Compound  Space group  Theory  Computed band gap including spin-orbit coupling [eV]
Fe3Pt12Cu  P4/mmm  DFT-r2SCAN  0.00